First-principles data

Calculations on cubic perovskite barium metasilicate (Pm-3m) with MACE-MPA-0 (machine-learned potential) yield a ΔEf of -2.58 eV atom⁻¹. Experiment gives BaSiO3 (P212121) a formation enthalpy of -1620.5 kJ/mol (298 K). With hybrid DFT (HSE06), we obtain for rhombohedral Ag1 Cu1 F6 (R-3) (under biaxial strain of +2.4% in the (11-20) plane, other dimensions fixed) a lowest q = 0 optical phonon frequency ν_opt (minus sign if imaginary) of 99.72 cm⁻¹. Calculations on rhombohedral As1 In6 N1 P4 (R3) with r2SCAN+D3(BJ)+SOC yield a cell volume per atom of 23.7 Å³ per atom. Calculations on tetragonal Hf2 Rh1 Zr1 (P4/mmm) (-0.8% uniaxial strain parallel to [110]) with DFT (r2SCAN) yield a mean density of states in a window of roughly ±0.2 eV centred on EF of 0.867 states/eV per atom, a mean magnitude of the group velocity on the Fermi surface of 3.624 10⁵ m/s, a strain energy of 0.504 meV atom⁻¹ and a uniaxial stress σ (positive in tension) of -1.034 GPa. Calculations on triclinic B2 Ba2 Ca1 O2 Se4 (P-1) with DFT (r2SCAN) yield a static dielectric constant κ of 10.2. With DFT (PBEsol), we obtain for tetragonal Ag8 Al1 (I4/mmm) (biaxially strained by -3% in the (110) plane) (remark: doubtful) a strain energy of 10.11 meV atom⁻¹. With DFT (r2SCAN), we obtain for orthorhombic Fe1 Ir5 (Cmmm) (ε = +2.4% along [100], all other strain components zero) a net magnetization of 0.00 μ_B/atom. Calculations on Ca2Cu3Sn (R-3m) with DFT (PBEsol) yield a mean density of states in a window of roughly ±0.2 eV centred on EF of 0.456 states/eV per atom, a Voigt–Reuss–Hill shear modulus of 35.35 GPa, a Young's modulus (Voigt–Reuss–Hill average) of 90.73 GPa, an elastic modulus C11 of 118.4 GPa, an elastic modulus C12 of 40.91 GPa and an elastic modulus C13 of 46.72 GPa. With MACE-MPA-0+D3(BJ) (machine-learned potential), we obtain for AcAgOSe (P4/nmm) (+1% biaxial strain in the (110) plane) a mean in-plane stress σ∥ (positive = tensile) of 1.411 GPa. Calculations on cubic Ba1 Mn1 O6 Sr1 W1 (F-43m) with TASK yield a net magnetization of 0.50 μ_B/atom. Calculations on tetragonal Cr1 Rb1 Se2 (I-4m2) with DFT (PBEsol) yield a ρ_calc of 4.549 g/cm³, an average nearest-neighbour interatomic distance of 2.660 Å, a unit-cell edge length a of 4.025 Å, a c-axis lattice parameter of 13.31 Å and an average of the 4 shortest interatomic distances from the Cr site of 2.373 Å. With DFT (LDA), we obtain for tetragonal Al4 Ga1 (I4/m) (remark: without LO-TO splitting) a maximum zone-center phonon frequency (no LO-TO splitting) of 294 cm⁻¹. With optB88-vdW, we obtain for orthorhombic La1 Pt1 Rh1 (Imma) a ΔEf of -0.90 eV atom⁻¹. With MACE-MPA-0 (machine-learned potential), we obtain for orthorhombic Ag1 Ni2 Pd1 Sn2 (Cmmm) a lowest q = 0 optical phonon frequency ν_opt (minus sign if imaginary) of 34.98 cm⁻¹. With DFT (PBEsol), we obtain for rhombohedral Hg3 Mg1 Te5 Zn1 (R3m) (+1.2% uniaxial strain parallel to [11-20]) a cell volume per atom of 33.1 Å³ per atom. With hybrid DFT (HSE06), we obtain for tetragonal Ba3 In4 N4 Sr1 (I4mm) a cell volume per atom of 23.2 Å³ per atom. With MACE-MPA-0 (machine-learned potential), we obtain for orthorhombic Be2 N3 P1 (Cmc21) (pressure: 2.5 GPa) a cell volume per atom of 7.8 Å³ per atom. With PET-OMAD-S (machine-learned potential), we obtain for orthorhombic Al1 Ta1 W4 (Cmmm) (remark: without LO-TO splitting) a maximum zone-center phonon frequency (no LO-TO splitting) of 302 cm⁻¹. With optPBE-vdW, we obtain for orthorhombic nickel monogermanide (Pnma) a mean density of states in a window of roughly ±0.2 eV centred on EF of 0.338 states/eV per atom. With AM05, we obtain for monoclinic Ag3 Bi1 Cd2 O6 (C2/m) (biaxially strained by -3% in the (010) plane) a theoretical Eg of 0.00 eV. With r2SCAN+D3(BJ), we obtain for monoclinic Pt1 S2 Sn1 Te2 (P2/m) (-2.4% uniaxial strain parallel to [100]) a lowest q = 0 optical phonon frequency ν_opt (minus sign if imaginary) of 81.39 cm⁻¹. Calculations on tetragonal I1 Te1 Y1 (P4/nmm) with PET-OMat-S+D3(BJ) (machine-learned potential) yield a bulk modulus B of 50 GPa. With DFT (r2SCAN), we obtain for monoclinic Hf2 N6 Ti3 Zr1 (C2/m) (-0.8% uniaxial strain parallel to [100]) a cell volume per atom of 10.6 Å³ per atom. Calculations on cubic Ag1 As1 Sr2 (Fm-3m) with PBEsol+D3 yield a cell volume per atom of 26.3 Å³ per atom.